Computed values

Calculations on a (11-20) slab of CaIn6Ni4 (No. 187) (nonmagnetic calculation) with DFT (r2SCAN) yield an E_vac − EF of 4.1 eV.

Calculations on Mo3N4Ti (No. 221) with DFT (r2SCAN) yield a D_calc of 8.07 g/cm³, an energy of cohesion of 5.68 eV per atom and a N(EF) of 0.55 per eV per atom.

With hybrid DFT (HSE06), we obtain for pyrite-type N2Si a calculated direct gap Eg^dir of 7.32 eV.

Calculations on AlNaO3Rb2 (No. 12) with r2SCAN+rVV10 yield a formation energy from the elements of -2.2 eV per atom.

Calculations on Al2Co3Ge2 (No. 71) with DFT (r2SCAN) yield a formation energy from the elements of -0.3 eV per atom.

With DFT (r2SCAN), we obtain for Pd5Se8 (No. 216) a bulk modulus of 62 GPa.

With r2SCAN+U, we obtain for CaO6V3 (No. 5) a bulk modulus of 163 GPa.

With derived from the RPA on a second structure type (on r2SCAN's orbitals), we obtain for NaCl-type HgPo an absolute RPA energy difference from the zinc-blende structure of 13 meV/atom.